- GeSi (thickness 0.6 um, dopant conc. 1E+15 cm-3): PBEsol energy above the parent binary compounds 14.4 meV/atom